- Cl₂Li₄Se₂Sr [P4/mmm]: PBE0@PBE theoretical band gap 4.84 eV
- AsCd [P6₃/mmc]: r2SCAN theoretical band gap 0.00 eV